DFT results

We ran r²SCAN on tetragonal Sr3NiN2O (space group P4/mmm, tetragonal) ((001) biaxial strain, ε = -0.75%) and found that its lattice constant a is 3.751 Å, its lattice constant c is 8.834 Å, its density is 4.883 g/cm³, its mean distance to the nearest neighbour is 2.219 Å, its shortest distance from N to its first shell of neighbours is 1.749 Å and its longest distance from N to its first shell of neighbours is 1.749 Å.
We ran GGA-PBEsol on tetragonal In2NBi (space group P4/nmm, tetragonal) and found that its density is 8.737 g/cm³, its mean distance to the nearest neighbour is 2.456 Å, its lattice constant a is 4.438 Å, its lattice constant c is 8.734 Å and its mean distance from the In site to its first shell of neighbours is 2.281 Å.
We ran r²SCAN on tetragonal La2PdCu (space group P4/mmm, tetragonal) and found that its elastic Debye temperature is 172.1 K.
When cubic IrAg7 (space group Fm-3m, cubic) is calculated with SevenNet-l3i5 (machine-learned potential), the formation energy is 0.21 eV/atom.